Calculated properties

r²SCAN gives hexagonal W$_3$OsC$_4$ (No. 187) a net magnetization of 0.0 Bohr magnetons per atom.

r²SCAN gives tetragonal Nb$_4$V$_3$Mn$_{11}$ (No. 123) a net magnetization of 0.1 Bohr magnetons per atom.

r2SCAN+rVV10 predicts that orthorhombic Mg$_3$VN$_2$Se$_2$ (No. 29) has a net magnetization of 0.0 Bohr magnetons per atom.

r²SCAN gives trigonal Ti$_6$CuGa (No. 156) a net magnetization of 0.0 Bohr magnetons per atom.

r2SCAN+rVV10 predicts that Ag2CuPO4 (P21/c) (remark: the magnetic order is undecided) has a net magnetization of 0.1 Bohr magnetons per atom.

r²SCAN predicts that orthorhombic ScAl$_2$N$_3$ (No. 62) has a net magnetization of 0.0 Bohr magnetons per atom.

r²SCAN predicts that BaSrRuNbO6 (P63/mmc) has a net magnetization of 0.0 Bohr magnetons per atom.

r²SCAN gives orthorhombic Zr$_3$Be$_3$Si$_2$B (No. 43) a net magnetization of 0.0 Bohr magnetons per atom.

HSE06 predicts that rhombohedral Sr$_2$Hf$_7$O$_{16}$ (No. 148) has a net magnetization of 0.0 Bohr magnetons per atom.

r²SCAN gives orthorhombic KTlBiF$_6$ (No. 65) a net magnetization of 0.0 Bohr magnetons per atom.

r2SCAN+rVV10 gives orthorhombic ScGaHfO$_5$ (No. 62) a net magnetization of 0.0 Bohr magnetons per atom.

r²SCAN gives monoclinic V$_4$Mn$_2$C$_5$ (No. 12) a net magnetization of 0.0 Bohr magnetons per atom.

r2SCAN+U gives triclinic copper metavanadate (No. 2) (remark: the magnetic order is undecided) a net magnetization of 0.1 Bohr magnetons per atom.

r²SCAN predicts that orthorhombic PdCu (No. 63) has a net magnetization of 0.0 Bohr magnetons per atom.

r2SCAN+U+rVV10 predicts that CoInF7 (Pnma) (remark: the magnetic order is undecided) has a net magnetization of 0.0 Bohr magnetons per atom.

r²SCAN predicts that orthorhombic Cu$_2$SiO$_3$ (No. 36) has a net magnetization of 0.0 Bohr magnetons per atom.